Compound & Space group & Functional & Result \\
\hline
ScTiZn2 & P4/mmm & r²SCAN & scandium 3d density of states at the Fermi energy per eV per scandium atom 0.67; titanium 3d density of states at the Fermi energy per eV per titanium atom 0.77; zinc 3d density of states at the Fermi energy per eV per zinc atom 0.010 \\
Dy2Al & Pnma & r²SCAN & dysprosium 5d density of states at the Fermi energy per eV per dysprosium atom 0.85; aluminum 3p density of states at the Fermi energy per eV per aluminum atom 0.34 \\
TiCu2P2 & P63/mmc & r²SCAN & titanium 3d density of states at the Fermi energy per eV per titanium atom 1.34; copper 3d density of states at the Fermi energy per eV per copper atom 0.083; phosphorus 3p density of states at the Fermi energy per eV per phosphorus atom 0.14 \\
Fe2Ni6Ir & C2/m & r²SCAN & iron 3d density of states at the Fermi energy per eV per iron atom 0.53; nickel 3d density of states at the Fermi energy per eV per nickel atom 0.76; iridium 5d density of states at the Fermi energy per eV per iridium atom 0.61 \\
LaMg6Zn2 & P4/mmm & r²SCAN & lanthanum 5d density of states at the Fermi energy per eV per lanthanum atom 1.43; lanthanum 4f density of states at the Fermi energy per eV per lanthanum atom 0.11; zinc 3d density of states at the Fermi energy per eV per zinc atom 0.008 \\
Ti2V2Mo3 & C2/m & r²SCAN & titanium 3d density of states at the Fermi energy per eV per titanium atom 0.86; vanadium 3d density of states at the Fermi energy per eV per vanadium atom 1.03; molybdenum 4d density of states at the Fermi energy per eV per molybdenum atom 0.56 \\
Ca3Ir2C & C2/c & r²SCAN & calcium 3d density of states at the Fermi energy per eV per calcium atom 0.29; iridium 5d density of states at the Fermi energy per eV per iridium atom 0.40; carbon 2p density of states at the Fermi energy per eV per carbon atom 0.56 \\
LaCoSn2 & Cmcm & r²SCAN & lanthanum 5d density of states at the Fermi energy per eV per lanthanum atom 0.34; lanthanum 4f density of states at the Fermi energy per eV per lanthanum atom 0.063; cobalt 3d density of states at the Fermi energy per eV per cobalt atom 0.73; tin 5s density of states at the Fermi energy per eV per tin atom 0.026; tin 5p density of states at the Fermi energy per eV per tin atom 0.18 \\